Computed values

substitutional F at the O site in a-InGaZnO with In:Ga:Zn = 2:3:1, parent site O, CN = 3: Ga (1.83 Å), In (2.01 Å), In (2.33 Å) by HSE06 (relaxed in HSE06) (remark: a learned potential made the glass; not checked against measurements; one site in one model) -> Fermi level, counted upwards from the conduction band minimum, at which the ion takes two electrons and parts into a neutral O vacancy and a distant ion (charge +1) -0.20 eV
Nb_6 cluster on 1L-MoTe2, most stable configuration found, no reaction with the surface by rev-vdW-DF2 (remark: the same calculation in r2SCAN+rVV10 missed its lab check; the program warned about an electronic state) -> average energy per atom needed to remove all atoms of the cluster from the surface to vacuum as free atoms 5.03 eV
amorphous Ga-Zn-O with Ga:Zn = 1:2, Zn atom (bonded to 4 O; 3.07 Å from the defect) at an O vacancy holding one H (charge +1; as H on metal; the missing O was bonded to 4 Zn; nearest metals Zn at 1.7 Å, Zn at 2.0 Å, Zn at 2.2 Å, Zn at 2.7 Å and Zn at 3.2 Å) by DFT (r2SCAN) (remark: such values missed their lab check; a learned potential made the glass) -> electric quadrupole interaction constant C_Q(⁶⁷Zn) 34.1 MHz, EFG tensor asymmetry 0.59
reaction of 1,3-cyclohexadiene (chd*) to cyclo[CH2CHCHCHCHCH]* + H* on I-covered Mo(110) with 5.3 I per nm², 1.12 nm² cell, chd: 1,3-cyclohexadiene by rev-vdW-DF2 (remark: this method missed its lab check on clean surfaces' barriers; the layer rearranges into a higher form than its reference, and a lower one may exist; any barrier to entering the layer is left out) -> transition-state level on the energy profile, with the gas-phase reactant as zero -0.28 eV